| formula | symmetry | system | functional | remark | result |
|---|---|---|---|---|---|
| Ca2ZnGa6 | C2/m | (110) surface, 15.1 Å film | r2SCAN | - | surface energy 0.84 J/m2 |
| FeCoPt | I4mm, #107 | - | PBEsol | - | volume 12.4 Å³/atom |
| SrIn2P2 | R-3m | (11-20) surface, 6.1 Å film | r2SCAN | - | mean distance to the nearest neighbour 2.601 Å; distance between the film's outermost nuclei 4.280 Å; shortest distance between two atoms 2.431 Å |
| IrCo$_2$NiGa$_4$ | R-3m, #166 | (11-20) face, 8.2 Å film | HISS | - | calculated band gap 0.00 eV |
| orthorhombic ZnSiN$_2$ | Pna2$_1$, #33 | - | B3PW91 | - | calculated widest gap near the Fermi level 5.178 eV; calculated gap between filled and empty levels 5.178 eV |
| GaAl$_5$As$_4$Sb$_2$ | P2, #3 | neutral gallium self-interstitial (Ga$_{i}$), 24-atom cell, from the pure elements | HSE06 | doubtful: it includes the strain energy of another functional's geometry | formation energy 2.71 eV |
| Zr2Pd2Ag2InAl | P-4m2 | - | HSE12s | - | density of states within about 0.4 eV of the Fermi level 0.337 states/eV per atom |
| ScCoTiSi$_2$ | C2/m, #12 | neutral antisite scandium on the titanium sublattice (Sc$_{Ti}$), 30-atom cell, from the pure elements | PBEsol | - | formation energy -0.12 eV |
| HfCrRuAl | F-43m, #216 | - | PBEsol+DMFT | - | largest lasting moment of a d shell in the paramagnet 3.074 μB; largest instantaneous moment of a d shell 3.371 μB |
| LaOs$_2$GaCuC | P4mm, #99 | - | PET-MAD-S 1.6 (machine-learned potential) | - | volume 15.7 Å³/atom |
| Au$_3$Sn$_2$Sb$_2$ | C2/m, #12 | substitutional silver on the gold site (Ag$_{Au}$) (7-fold site), 1 in 12 | HSE06 | - | substitution energy 0.45 eV |
| rutile-type PdF2 | P42/mnm | (001) surface, 5.2 Å film | r2SCAN | - | surface energy 0.64 J/m2 |
| Cd$_2$GeAs$_4$ | Pnma, #62 | substitutional tantalum on the cadmium site (Ta$_{Cd}$), 1 in 8 | SCAN+rVV10 | doubtful: it includes the strain energy of another functional's geometry | substitution energy 1.61 eV |
| MgCuP | P6$_3$mc, #186 | (11-20) face, 7.9 Å film | LDA | - | electron affinity 3.88 eV |
| Ca3RhGa3Ge2 | P-62m | (10-10) surface, 5.9 Å film | PBEsol | - | work function 3.40 eV |
| TlSn2Br5 | Fmmm | In substituting for Sn, 1 in 8 | PBEsol | - | substitution energy 0.73 eV |